Calculated properties

fluorinated monoclinic HfO2(-111) surface at a F coverage of 18.3 nm⁻², reaction Hf(en)* + 4 F* → Hf vacancy + HfF4(en)(g) (en = ethylenediamine) at a top Hf atom (originally bonded to 6 F; already out on the surface, 6.3 Å from its lattice site), 1.31 nm² cell of a rebuilt version of the surface
functional: RPBE//r2SCAN+rVV10
remark: not checked against measurements; includes a rearrangement of the surface; the surface has many rebuilt forms, and lower ones may exist; the surface is metastable, as it has a lower form
desorption energy of the etch product: 0.84 eV

OH-terminated α-cristobalite SiO2(101) with 4.9 single Si-OH groups per nm², band of the torsion of OH bonded to Si (one mode per cell) at the reacting site before the step O-HfBr3* + H2S → O-HfBr2(SH)* + HBr (earlier: HfBr4 binds at O-H and loses Br as HBr), computational cell 1.6 nm² in area
functional: GGA-PBEsol
remark: not checked against measurements; rough, from few k-points
infrared intensity (per cell, summed over both in-plane directions): 94 km/mol

aqueous-phase [Hf(C4H4O4)(OH)2(H2O)2], octahedral, singlet, ligand bound by 2 carboxyl O; ligand, in any protonation state: succinate
functional: ωB97M-V/SMD//B3LYP-D4 with no outer waters
intrinsic atomic orbital charge on Hf: 1.73 e
intrinsic atomic orbital charge on the succinate ligand: -1.25 e
mean intrinsic atomic orbital charge per water ligand: 0.20 e
mean intrinsic atomic orbital charge per hydroxide ligand: -0.43 e
intrinsic atomic orbital charge on the most positive H: 0.447 e

a-GaZnO (Ga:Zn = 1:5), Zn atom (bonded to 4 O; 3.41 Å from the defect) at an O vacancy (charge +2; the missing O was bonded to 1 Ga and 3 Zn; nearest metals Zn at 2.3 Å, Zn at 2.4 Å, Zn at 2.5 Å, Ga at 3.1 Å and Zn at 3.4 Å)
functional: HSE06 on r2SCAN geometries
remark: such values missed their lab check; a learned potential made the glass; includes a lasting rearrangement of the glass
quadrupole coupling C_Q of ⁶⁷Zn: 19.0 MHz

the aqueous cleavage of the Si-Ge bond of Si(GeH3)(OH)2-GeH3 (a cluster model of SiGe) by F⁻, 4 further explicit waters, etchant at 1 mol/L, associative path
functional: ωB97M-V/C-PCM//B3LYP-D4
remark: this method missed its lab check
Gibbs energy of the reactant complex relative to the separated reactants (25 °C): 7.1 kJ/mol
Gibbs energy of the first transition state relative to the separated reactants (Si-F forms, 25 °C): 23.6 kJ/mol
Gibbs energy of the first intermediate relative to the separated reactants (adduct, 25 °C): 8.7 kJ/mol
Gibbs energy of the second transition state relative to the separated reactants (Si-Ge breaks, 25 °C): 12.2 kJ/mol
Gibbs energy of the second intermediate relative to the separated reactants (with the bond broken and a new group on the center, 25 °C): -8.3 kJ/mol
Gibbs energy of the third transition state relative to the separated reactants (H transfer, 25 °C): 3.9 kJ/mol

wurtzite GaN in P63mc, B on Ga's site next to Fe on Ga's site, net spin 4 μB at charge +1 and 5 μB at charge 0
functional: DD-r2SCAN + one-dimensional multiphonon theory with HSE06 coupling
remark: may be a broken-symmetry spin state; from an extrapolated curve; such values missed their lab check badly, and real capture can be far faster
direct multiphonon capture cross-section at 300 K (hole capture at charge 0): 2.2e-15 cm²

a shorted capacitor of tetragonal (P4mm) PbZr0.5Ti0.5O3 (001) between Ru(0001) electrodes, 11 cation planes thick, ending in PbO, ordered alloy, hcp Ru strained to fit the film, single domain
functional: RPBE on r2SCAN+rVV10 geometries
remark: the same calculation in HSE06 missed its lab check; an interface reacted
electron barrier (interface that the polarization points away from): 0.67 eV
electron barrier (interface that the polarization points toward): 1.25 eV
hole barrier (interface that the polarization points away from): 1.81 eV
hole barrier (interface that the polarization points toward): 1.23 eV

a-InZnO (In:Zn = 1:1), O atom (bonded to 2 In and 2 Zn; 3.18 Å from the defect) at interstitial H (charge -1; as H on metal; nearest metals In at 1.9 Å, In at 2.0 Å, In at 2.6 Å, In at 3.2 Å and In at 3.5 Å)
functional: r2SCAN meta-GGA
remark: not checked against measurements; a learned potential made the glass; usually not the lowest form at this charge; without the cell's charged background, about 0.2 eV higher per unit of positive charge; with the core hole its sign may differ
initial-state O 1s binding-energy shift (relative to its element's mean in the defect-free film): -0.12 eV
initial-state O 1s binding-energy shift (relative to the same atom without the defect): -0.01 eV

Sb on S's site in free-standing monolayer GaS
functional: HSE06 hybrid DFT
remark: such values missed their lab check
transition level above valence band (+1/0): 0.36 eV
transition level below conduction band (+1/0): 2.88 eV
transition level relative to the vacuum level (+1/0): -6.41 eV
transition level above valence band (0/-1): 1.26 eV
transition level below conduction band (0/-1): 1.97 eV
transition level relative to the vacuum level (0/-1): -5.51 eV

gaseous IrCl2, name: iridium dichloride
functional: binary-encounter-Bethe (BEB) theory on G0W0 levels//ωB97X-D3(BJ)
remark: not checked against measurements
total electron-impact ionization cross section at 10 eV: 0.00678 Å²
total electron-impact ionization cross section at 12 eV: 0.353 Å²
total electron-impact ionization cross section at 15 eV: 2.07 Å²
total electron-impact ionization cross section at 20 eV: 5.22 Å²
total electron-impact ionization cross section at 30 eV: 9.18 Å²
total electron-impact ionization cross section at 50 eV: 12.2 Å²

adsorbed atomic W on the Si-terminated surface of (101)-oriented C11b WSi2, ideal surface with the energetically preferred termination
functional: r2SCAN meta-GGA
remark: this method missed its lab check on pure metals' adatoms; uses lower magnetic states in which it wasn't relaxed; this ideal face wouldn't be stable in equilibrium
migration barrier (along [010]): 0.97 eV

the reaction CH3CH2I* → CH3CHI* + H* on Ir(111) precovered with 1.9 (EtCp) per nm², 1.61 nm² cell
functional: r2SCAN+rVV10//rev-vdW-DF2
remark: the same calculation in rev-vdW-DF2 missed its lab check on clean surfaces' barriers; a reactant or product has no intact minimum; the clean surface's cell may differ in width
energy of the transition state less that on the clean surface, both relative to the gas: 0.49 eV

anatase TiO2 in I41/amd, Bi on Ti's site, charge 0, spin 1/2, about D2d symmetry, nucleus: O with 2 Ti at 1.89 to 1.96 Å and 1 Bi at 2.11 Å, 2.11 Å from the atom with the most spin, mean of 4 alike
functional: PBEsol on HSE06 geometries
remark: this charge is never the stable one
isotropic ¹⁷O hyperfine coupling a: -44.6 MHz
axial ¹⁷O hyperfine coupling b (A∥ = a + 2b): -11.4 MHz
quadrupole coupling eQVzz/h of ¹⁷O: -3.38 MHz
net spin on the atom (in its Voronoi cell): 0.074 electrons

β-Si3N4, titanium-aluminum pair (Ti_{Si}–Al_{Si}), charge 0, spin 1/2, about C1 symmetry, nucleus: N with 3 Si at 1.74 to 1.76 Å, 2.8 Å from the atom with the most spin
functional: PBEsol on HSE06 geometries
isotropic ¹⁴N hyperfine coupling a: 4.59 MHz
axial ¹⁴N hyperfine coupling b (A∥ = a + 2b): 5.45 MHz
quadrupole coupling eQVzz/h of ¹⁴N: -1.31 MHz
net spin on the atom (in its Voronoi cell): 0.105 electrons

a-InGaO (In:Ga = 1:5), In atom (with a share of the trapped electrons; neighbours O at 2.10, 2.16 and 2.24 Å; nearest metal Ga at 2.64 Å; 1.35 Å from the defect) at an O vacancy (charge 0; the missing O was bonded to 1 In and 2 Ga; nearest metals In at 1.4 Å, Ga at 1.5 Å, Ga at 2.5 Å, In at 3.4 Å and Ga at 3.6 Å)
functional: r2SCAN ΔSCF
remark: not checked against measurements; a learned potential made the glass
core-level In 3d binding-energy shift (relative to its element's mean in the defect-free film): 0.02 eV

(2×1)-reconstructed Si(100) surface with each dimer atom capped by a single H, band of the C-H stretch of CH bonded to two C and Si (one mode per cell) at the reacting site after the step Si-H* + CoCp2 → Si-C5H5* + CoH(C5H5), computational cell 1.2 nm² in area
functional: r2SCAN+rVV10
remark: the product may have lower forms
mean length of the stretching bonds: 1.097 Å
Cartesian force constant between the bond's two atoms (along the bond): 29.5 eV/Å²

W in Pm-3n, substitutional tantalum, energetically preferred site among the inequivalent ones
functional: RPBE on r2SCAN geometries
remark: not checked against measurements
solution energy (against bulk Ta): -0.26 eV

the Σ37 (43-70) twin boundary in WC-type TaN
functional: r2SCAN + Landauer transport
remark: this method missed its lab check on pure metals' clean boundaries; sensitive to the cell, as the crystal has few channels
specific resistance: 348 fΩ m²
mean electron reflection probability: 92.4 %
Landauer conductance per area: 0.002655 ×10¹⁵ S/m²

silicon dangling bond with two Si neighbors and one O neighbor, near the interface between Si(001) and Al2O3, 0.6 Å into the Si from interface 2, the lower (001) face of Si against Al2O3, total charge 0, reaction: Si• + HCl → Si-Cl + H
functional: LC-ωPBE
remark: one path at one site in one model; an end point may not be fully relaxed; not checked against measurements
reaction energy from separated reactants to separated products: 0.28 eV

a-InZnO (In:Zn = 1:2), Zn atom (bonded to 4 O; to 5 O without the defect; 3.54 Å from the defect) at an O vacancy holding one H (charge +1; as H on metal; the missing O was bonded to 1 In and 3 Zn; nearest metals Zn at 1.9 Å, Zn at 2.0 Å, In at 2.3 Å, Zn at 2.6 Å and Zn at 3.4 Å)
functional: r2SCAN meta-GGA
remark: not checked against measurements; a learned potential made the glass; without the cell's charged background, about 0.2 eV higher per unit of positive charge; with the core hole its sign may differ
initial-state Zn 1s binding-energy shift (relative to its element's mean in the defect-free film): 0.52 eV
initial-state Zn 1s binding-energy shift (relative to the same atom without the defect): -0.02 eV

a-GaZnO (Ga:Zn = 5:1), O atom (neighbours Ga at 1.83 Å (which has 4 O), Ga at 1.91 Å (4 O), Zn at 2.00 Å (5 O); 2.59 Å from the defect) at an O vacancy (charge 0; the missing O was bonded to 3 Ga; nearest metals Ga at 1.5 Å, Ga at 1.8 Å, Ga at 2.4 Å, Zn at 3.2 Å and Ga at 3.5 Å), spectrum broadened by 1 eV, photon energies calibrated using the experimental ZnO peak
functional: r2SCAN with a full core hole
remark: such values missed their lab check; a learned potential made the glass
peak energy of the O K-edge absorption (5th of 5 peaks): 547.3 eV

amorphous GeSe, reaction Ge-Se + H2 → Ge-H + H-Se of one molecule with one Ge-Se bond, at one 2.48 Å bond picked for a low transition state, with the attacked Ge bonded to 2 Se and 2 Ge, and the leaving Se to 2 Ge at an angle of 86° to the bond
functional: r2SCAN on r2SCAN+rVV10 geometries
remark: not checked against measurements; a learned potential made the glass
energy of the molecule beside the bond before it reacts (relative to the free gas and the empty glass): 0.12 eV

(2×2) reconstruction of clean InAs(111)B, reaction AsH3(g) → AsH2* + H* (dissociative adsorption) at two atoms of one trimer (bare As and bare As), slab model with a 1.92 nm² lateral cell
functional: rev-vdW-DF2//r2SCAN+rVV10
remark: r2SCAN+rVV10 missed its lab check on barriers; other bonds change too
reverse barrier: 0.43 eV

amorphous-phase Ga2O3, O atom (bonded to 3 Ga; 3.81 Å from the defect) at an O vacancy (charge +2; the missing O was bonded to 4 Ga; nearest metals Ga at 2.1 Å, Ga at 2.1 Å, Ga at 2.3 Å, Ga at 2.4 Å and Ga at 3.1 Å)
functional: HSE06 on r2SCAN geometries
remark: such values missed their lab check; a learned potential made the glass
quadrupole coupling C_Q of ¹⁷O: 5.05 MHz

amorphous In-Ga-Zn oxide (In:Ga:Zn = 1:4:1), In atom (with a share of the trapped electrons; neighbours O at 2.16, 2.17, 2.24 and 2.31 Å; nearest metal Ga at 2.94 Å; 1.8 Å from the defect) at an O vacancy holding one H (charge -1; as H on metal; the missing O was bonded to 1 In and 2 Ga; nearest metals In at 1.8 Å, Ga at 1.8 Å, Ga at 2.4 Å, Ga at 3.2 Å and Ga at 3.3 Å)
functional: LAK ΔSCF on r2SCAN geometries
remark: not checked against measurements; a learned potential made the glass; metals trap two of the electrons, and in HSE06 such forms are almost never as stable as charge +1; without the cell's charged background, about 0.2 eV higher per unit of positive charge
core-level In 3d binding-energy shift (relative to its element's mean in the defect-free film): -0.59 eV

initially bare diamond(100), with symmetric dimers (2×1), after adsorbing 15.8 HF per nm², periodic surface cell, 1.01 nm² in area
functional: HSE06//r2SCAN+rVV10
remark: r2SCAN+rVV10 missed its lab check on level shifts; r2SCAN+rVV10's magnetism here may be an artefact
highest occupied level of the slab's upper half (relative to vacuum): -7.72 eV
lowest unoccupied level of the slab's upper half (relative to vacuum): -1.59 eV

(111) face of TiN with NH filling all positions of the missing next nitrogen layer, O atom (bonded to Ru, and to Ti of the surface; one of 2 alike) of intact adsorbed RuO4, θ = 1.08 nm⁻²
functional: RPBE ΔSCF on r2SCAN+rVV10 geometries
remark: its lab check passed, but had no case like this; an idealized termination; a bond of the surface opens
core-level O 1s binding energy (from the Fermi level, calibrated to one measured line): 529.64 eV

vitreous HfAl2O5, reaction Hf-O + H2 → Hf-H + H-O of one molecule with one Hf-O bond, one scissile bond of 1.93 Å selected for a low-lying transition state, with 7 O around the target Hf and 2 Hf around the leaving O, whose other bond is at 150° to it
functional: r2SCAN+rVV10
remark: this method missed its lab check on reaction energies; a learned potential made the glass; the search is unsure in glasses with a metal; the attacked bond doesn't fully break
free energy of reaction (each gas at 1 bar, 25 °C): 1.69 eV
free energy of reaction (each gas at 1 bar, 400 °C): 2.20 eV
free energy of reaction (each gas at 1 bar, 900 °C): 2.88 eV

one F atom on free-standing graphene with a six-atom hole (one ring)
functional: r2SCAN+rVV10
remark: barely checked against measurements
binding energy (at its deepest site, against the free atom, positive if bound): 5.29 eV
energy relative to ½ F2 (at its deepest site): -4.45 eV
energy relative to an adatom on the pristine sheet (at its deepest site): -3.78 eV

single Sb adatom on the Ti(0001) surface
functional: transition-state theory on r2SCAN+rVV10 with PBEsol's prefactor
remark: this method missed its lab check on barriers
rate per path of hopping in the easiest direction (25 °C): 4e+10 s⁻¹
rate per path of hopping in the easiest direction (100 °C): 8.8e+10 s⁻¹

SiH2(NHtBu)2 adsorbed on Si0.5Ge0.5(100), with OH on each dimer's Si and H on its Ge, on alternate sides of the row, associative (non-dissociative) adsorption at 0.41 nm⁻²
functional: HSE06-D3//r2SCAN+rVV10
remark: not checked against measurements; one random arrangement of the alloy
adsorption energy (negative if bound): -1.12 eV

4H-SiC in P63mc, titanium-gallium pair (Ti_{Si}–Ga_{Si}), 4H polytype, charge 0, spin 1/2, on the hexagonal site of Si and the quasi-cubic site of Si, about Cs symmetry, nucleus: Ti with 4 C at 1.97 to 2.01 Å, part of the defect, 3.7 Å from the atom with the most spin
functional: PBEsol on HSE06 geometries
remark: probably depends on the cell's size
net spin on the atom (in its Voronoi cell): 0.001 electrons